{"formula": "ZrO2(-111) (monoclinic phase, bare surface)", "case": "etch step *OH + *OH → *O + H2O(g) (H2O forming from OH and a neighbouring OH; once the site has reacted with 2 HBr), surface unit cell of 1.33 nm²", "xc": "HSE06-D3(BJ)//r2SCAN+rVV10", "remark": "not checked against measurements; a higher saddle may lie on the way; the initial surface may have a lower form; the saddle covers only a later part of the step", "energy barrier [eV]": 1.35}
{"formula": "α-GaN", "case": "substitutional Ti impurity at the Ga site (TiGa), charge 0, spin 1/2, about Cs symmetry, nucleus: Ti with 4 N at 1.99 to 2.04 Å, part of the defect and with the most spin", "xc": "DD-PBE0 on HSE06 geometries", "remark": "transition-metal guests' couplings missed their lab check; the orbital term is left out, and may be large", "dipolar hyperfine constant T for ⁴⁷Ti (A∥ = a_iso + 2T) [MHz]": 15.9}
{"formula": "amorphous AlOF model", "case": "reaction Al(CH3)2* + F* + CH4(g) → Al(CH3)3* + HF(g) at a top Al atom (originally bonded to 4 F and 2 O), rebuilt surface structure, A_cell = 1.39 nm²", "xc": "r2SCAN+rVV10", "remark": "not checked against measurements; a state may be metastable; one site of one small amorphous model", "ΔE_rxn for the ligand-uptake step [eV]": 4.05}
{"formula": "single Mg atom on freestanding pristine monolayer 1T-ZrS2", "xc": "rev-vdW-DF2 on r2SCAN+rVV10 geometries", "remark": "the same calculation in r2SCAN+rVV10 missed its lab check; may not be converged", "E_ads at the most favorable site, referenced to the isolated atom, positive for binding [eV]": 1.72, "saddle-point energy for permeation relative to the free atom [eV]": 1.65}
{"formula": "gaseous In(OAc)", "xc": "PBE0-D3(BJ)", "distance from the central In to the ligand O atom [Å]": 2.318, "q(In) of the central atom, IAO [e]": 0.57, "QTAIM charge on the central In [e]": 0.76}
{"formula": "w-AlN:Sc with Sc at 8.33% of cation sites", "case": "film orientation (0001), +2% biaxial strain, Al44Sc4N48 simulation cell, one quasi-random structure", "xc": "GGA-PBEsol", "remark": "the same calculation in r2SCAN+rVV10 missed its lab check", "k_t² [%]": 18.2}
{"formula": "Ge-doped o-ZrO2 (Pca2₁) at 6.25% of the cation sites, with the dopants layered in successive adjacent cation planes perpendicular to b", "case": "tetragonal-phase-mediated homogeneous ferroelectric switching, Zr30Ge2O64 supercell, zero external stress", "xc": "r2SCAN+rVV10", "remark": "not checked against measurements; the path passes a structure below both polar states", "energy barrier to polarisation reversal, ΔE_b [meV per formula unit]": 2.1}
{"formula": "5-layer stack of BN in Ab Bc Ca Bc Ca stacking", "case": "atomic planes listed from the bottom, A/B/C for anions and a/b/c for cations", "xc": "HSE06 on r2SCAN+rVV10 geometries", "remark": "not checked against measurements", "energy of the conduction band bottom at M with the top-side vacuum level set to zero [eV]": -0.881, "CBM weight on layer 1 from the bottom [%]": 8, "CBM weight on layer 2 from the bottom [%]": 22, "CBM weight on layer 3 from the bottom [%]": 48, "CBM weight on layer 4 from the bottom [%]": 17, "CBM weight on layer 5 from the bottom [%]": 5}